Simulation summary

Within HSE06 ΔSCF on r²SCAN geometries, Zr on Y's site next to a vacancy of O in cubic Y2O3 in Ia-3 (charge -1, on the Y site with 6 O at 2.25 to 2.33 Å, atom: Zr with 5 O at 2.09 to 2.39 Å, part of the defect) (remark: such values missed their lab check, which had only other elements; the ground state's spin is unsure) is found to have a Zr 3d XPS chemical shift vs. Zr on the Y site (q = +1) of -2.72 eV.

A Zr atom (bonded to 7 O at 2.04 to 2.49 Å; 2.9 Å from the defect's centre; 2.4 Å into the orthorhombic Hf0.5Zr0.5O2 from the electrode's outer plane that the polarization points towards) at a W vacancy (in the electrode's outer plane that the polarization points towards) in a stack of orthorhombic-phase Hf0.5Zr0.5O2 layer contacted on both sides by W(001), with oxygen added at 6.0 atoms nm⁻² was studied in PBEsol ΔSCF on r²SCAN geometries (remark: atoms' shifts narrowly missed their lab check; one small model of the interface; the stack has a lower, rebuilt form; includes a wider rearrangement of the stack; atoms move off their sites; without the defect, a final state screened by an electron from the metal, up to 1 eV under the poorly screened one; a final state screened by an electron from the metal, up to 1 eV under the poorly screened one), where its change in the same atom's Zr 3d binding energy on introducing the defect equals 0.65 eV, its contribution of initial-state effects to the zirconium 3d XPS shift compared with the same atom without the defect equals 0.85 eV and its final-state component of the Zr 3d CLS vs. the same atom in the defect-free cell equals -0.20 eV.

Within r²SCAN ΔSCF, the zirconium-sulfur pair (Zr_Hf–S_O) in monoclinic HfO2 (charge +2, on the O site with 3 Hf at 2.04 to 2.14 Å, atom: Zr with 6 O at 2.03 to 2.28 Å and 1 S at 2.50 Å, part of the defect) (remark: such values missed their lab check, which had only other elements) is found to have a Zr 3d XPS chemical shift vs. Zr on the Hf site (q = 0) of 0.30 eV, an initial-state contribution to the Zr 3d core-level shift relative to substitutional Zr on the Hf site in charge state 0 of 0.50 eV and a Zr 3d XPS shift due to final-state effects (referenced to zirconium substituting for hafnium in the 0 charge state) of -0.20 eV.

A Zr atom (bonded to 1 H at 1.90 Å and 6 O at 2.16 to 2.30 Å; bonded to the added H; 1.3 Å into the orthorhombic Hf0.5Zr0.5O2 from the interface) at an O vacancy with added 2 H (charge -2; 0.1 Å into the amorphous SiO2 from the interface) in a stack of (100)-oriented orthorhombic Hf0.5Zr0.5O2 on amorphous SiO2 was studied in r²SCAN ΔSCF on HSE06 geometries (remark: atoms' shifts narrowly missed their lab check; one small model of the interface; the alloy is an ordered stand-in), where its change in the same atom's Zr 3d binding energy on introducing the defect equals -2.18 eV.

The oxygen-zirconium pair (O_i–Zr_Ga) in monoclinic Ga2O3 (charge -1, on the Ga site with 6 O at 1.94 to 2.07 Å, atom: Zr with 7 O at 2.04 to 2.33 Å, part of the defect) was studied in r²SCAN ΔSCF (remark: such values missed their lab check, which had only other elements), where its Zr 3d XPS chemical shift vs. Zr on the Ga site (q = +1) equals -1.64 eV, its initial-state contribution to the Zr 3d core-level shift relative to substitutional Zr on the Ga site in charge state +1 equals -1.55 eV and its Zr 3d XPS shift due to final-state effects (referenced to zirconium substituting for gallium in the +1 charge state) equals -0.09 eV.